Calculated properties

r2SCAN + T-matrix predicts that a Cu_Si center in 4H-SiC (4H polytype, hexagonal (h) Si site, charge -2, 1 unpaired electron) (remark: not checked against measurements; the defect's scattering is probably a little low; a charged defect's resonance can depend on the cell's size; leaves out scattering by the defect's spin or reorientation; rough, as its electronic state depends on the k-points; sensitive to a small gap between the defect's levels) has a lowest resonant phonon-scattering frequency (sharp or broad, from the scattering phase shifts) of 4.5 THz.